First-principles data

[PET-MAD-S 1.6 (machine-learned potential)] KRbTlI3 (space group C2/c): vt (polycrystal) = 1.189 km/s, Debye temperature from elastic constants = 110.0 K